Q: What does DFT (r2SCAN) give for WSiC2 [P6_3mc]?
A: The mass density is 8.404 g cm⁻³, the mean nearest-neighbour (NN) spacing is 1.935 Å, the a-axis lattice constant is 3.098 Å, the unit-cell edge length c is 11.22 Å and the mean distance between the tungsten site and the 4 closest atoms is 2.058 Å.

Q: What does DFT (r2SCAN) give for CrZr2NbN4 [I-4m2]?
A: The mass density is 7.138 g cm⁻³, the mean nearest-neighbour (NN) spacing is 2.187 Å, the a-axis lattice constant is 4.480 Å, the unit-cell edge length c is 8.888 Å and the mean distance between the zirconium site and the 6 closest atoms is 2.251 Å.

Measurements on CsMgCl3 (P63/mmc) find a density of 3.09 g/cm³ (hexagonal, CsNiCl3 type, single crystal, X-ray density) and a = 7.269, c = 6.187 Å (hexagonal, CsNiCl3 type, single crystal, X-ray diffraction).
Task: estimate the DFT (r2SCAN) result for hexagonal CsMgCl3 [P6_3/mmc].
Answer: mass density 3.087 g cm⁻³, mean nearest-neighbour (NN) spacing 2.726 Å, a-axis lattice constant 7.289 Å, unit-cell edge length c 6.162 Å and mean distance between the magnesium site and the 6 closest atoms 2.495 Å

Task: estimate the DFT (r2SCAN) result for Sr4Pd2Au [R3m] (R3m order with 75% unlike pairs).
Answer: mass density 5.955 g cm⁻³, mean nearest-neighbour (NN) spacing 3.220 Å, a-axis lattice constant 5.299 Å and unit-cell edge length c 52.30 Å